Calculated properties

rSCAN run on orthorhombic Rb2GeAs2 in Ibam (remark: doubtful: it includes the strain energy of another functional's geometry) finished: formation energy = -0.50 eV per atom
DFT (LDA) run on rhombohedral ZnAlPS in R3m (remark: doubtful: it includes the strain energy of another functional's geometry) finished: formation energy = -0.76 eV per atom
rSCAN run on Hf2Ga in I4/mmm (remark: doubtful: it includes the strain energy of another functional's geometry) finished: formation energy = -0.37 eV per atom
hybrid DFT (HSE06) run on orthorhombic PbLu2O4 in Cmcm finished: formation energy = -2.80 eV per atom
DFT (r2SCAN) run on monoclinic ZnAl2Se2S2 in P2 finished: formation energy = -1.09 eV per atom
PET-MAD-S 1.6 (machine-learned potential) run on trigonal Ca2AsH in P-3m1 finished: formation energy = -0.80 eV per atom
DFT (r2SCAN) run on tetragonal CuZn2AlTe4 in I-42m finished: formation energy = -0.50 eV per atom
r²SCAN+SOC run on trigonal Cd3Se2Te in P3m1 finished: formation energy = -0.67 eV per atom
DFT (r2SCAN) run on OsAsSb in Pmn21 finished: formation energy = -0.17 eV per atom
DFT (PBEsol) run on rhombohedral ordered Al1.5In0.5S3 in R3 finished: formation energy = -0.97 eV per atom
DFT (r2SCAN) run on tetragonal RuAu in P4/nmm finished: formation energy = 0.18 eV per atom
TM run on tetragonal V2Ir3Ga in P4/mmm finished: formation energy = -0.51 eV per atom
DFT (LDA) run on trigonal B3GaN4 in P3m1 finished: formation energy = -1.08 eV per atom
PET-MAD-S 1.6 (machine-learned potential) run on trigonal La3Tl2Ga in P-3m1 finished: formation energy = -0.54 eV per atom
PET-OMat-S (machine-learned potential) run on Ca8N4Se in F-43m finished: formation energy = -0.93 eV per atom
DFT (r2SCAN) run on LaAlSe2 in P21 finished: formation energy = -1.51 eV per atom
DFT (LDA) run on orthorhombic AlGa4N3O3 in Pmm2 finished: formation energy = -1.53 eV per atom
RPA@r²SCAN run on hexagonal TiAg2 in P6/mmm finished: formation energy = 0.12 eV per atom
PBEsol+D3 run on triclinic BaAu2SiTe3Se in P1 (remark: doubtful: it includes the strain energy of another functional's geometry) finished: formation energy = -0.49 eV per atom
hybrid DFT (HSE06) run on hexagonal WV2C2Si in P63/mmc finished: formation energy = -0.32 eV per atom
WC run on triclinic MnCr2Se4 in P-1 (remark: doubtful: it includes the strain energy of another functional's geometry) finished: formation energy = -0.48 eV per atom
DFT (LDA) run on BaY2O4 in Fd-3m (remark: doubtful: it includes the strain energy of another functional's geometry) finished: formation energy = -3.67 eV per atom
MS0 run on cubic Rb2KIrO6 in Fm-3m finished: formation energy = -1.09 eV per atom
r²SCAN+D3(BJ)-ATM run on monoclinic Cs3La3Te5S in Cm (remark: doubtful: it includes the strain energy of another functional's geometry) finished: formation energy = -1.82 eV per atom